Within DD-RSH-CAM, La at the Zn position in ZnTe (zinc telluride) (remark: this charge state isn't settled) is found to have a d_min(La–Te), q = +1 of 2.97 Å, an off-center distance of the La dopant, charge state +1 of 1.52 Å, a d_min(La–Zn), q = 0 of 3.01 Å, an off-center distance of the La dopant, charge state 0 of 1.97 Å, a d_min(La–Zn), q = -1 of 2.96 Å and an off-center distance of the La dopant, charge state -1 of 1.25 Å.